r2SCAN run on a-InGaZnO4 (cooling rate 270 K/ps), O atom (bonded to 2 In and 1 Ga; 3.77 Å from the defect) at interstitial H (charge -1; as H on metal; nearest metals Zn at 1.6 Å, In at 1.8 Å, Ga at 2.5 Å, Zn at 3.0 Å and In at 3.2 Å) (remark: such values missed their lab check; a learned potential made the glass; usually not the lowest form at this charge) finished: ¹⁷O quadrupole coupling constant (C_Q) = 4.43 MHz, quadrupolar asymmetry parameter ηQ = 0.69
r2SCAN ΔSCF on r2SCAN+rVV10 geometries run on amorphous SiO2 with a surface Si-CH3 density of 4.1 nm⁻², C atom (in C7H6O; bonded to H, O and C, and to C of the surface) of reacted benzaldehyde (turned into C8H9O (with CH3 from the slab, on Si)), coverage 0.69 × 10¹⁴ cm⁻² (remark: not checked against measurements; one small patch, and a learned potential made the glass; other products may be lower) finished: core-level C 1s binding-energy shift (relative to C bonded to H, O and C in gaseous benzaldehyde) = -1.87 eV, initial-state part of the C 1s shift (relative to C bonded to H, O and C in gaseous benzaldehyde) = -0.84 eV, final-state (screening) part of the C 1s shift (relative to C bonded to H, O and C in gaseous benzaldehyde) = -1.03 eV